Computed values

Task: estimate the rev-vdW-DF2 result for H4Hg2N2BrCl [#25].
Answer: volume per atom 16.0 Å3/atom

Task: estimate the r²SCAN result for HgSb2SeSCl2 [Cm].
Answer: volume per atom 29.0 Å3/atom

Task: estimate the r²SCAN result for Sr3MgIn2 [#10].
Answer: volume per atom 34.3 Å3/atom

Task: estimate the r²SCAN result for In3Ga3AsP5 [#6].
Answer: volume per atom 24.5 Å3/atom

Task: estimate the PET-OMat-S (machine-learned potential) result for La3Au3AlGa5 [#8].
Answer: volume per atom 22.4 Å3/atom

Q: What does optPBE-vdW give for Zn2CuAg [Imma]?
A: The volume per atom is 15.1 Å3/atom.

Task: estimate the PBEsol result for EuCdSn [#186].
Answer: volume per atom 26.2 Å3/atom

Task: estimate the PBEsol result for Cu5AgSn2Sb2 [#6].
Answer: volume per atom 17.3 Å3/atom